Bi8Fe5Cr3O24 (space group P1) by r2SCAN+U => shear modulus G 56 GPa, Young's modulus of elasticity 145 GPa